First-principles data

compound  case  theory  remark  log10 of the pre-exponential factor for the reaction from the adsorbed state in s⁻¹ at 250 °C  log10 of the rate constant from the adsorbed state in s⁻¹ at 250 °C
bare ruthenium(0001)  reaction benzotriazole → C6H4N3* + H* (by N-H scission), 1.01 nm² periodic slab, gas held at 10 Pa  transition-state theory on r²SCAN+rVV10  this method missed its lab check on sticking probabilities; with estimated vibrations  13.4  7.6
β-Si3N4(0001) with 6.0 OH and 6.0 NH per nm², carrying the product of Ru(dmbd)(CO)3 → Ru(dmbd)(CO)2* + CO  reaction Ru(dmbd)(CO)2* + H2 → Ru(dmbd)(CO)(H2)* + CO, 1.50 nm² cell, gas at 10 Pa  transition-state theory on r²SCAN+rVV10  not checked against measurements; the adsorbed and transition states count from slightly different forms of the surface; the reference surface relaxed to a lower form; the slab has a lower form  11.0  -4.9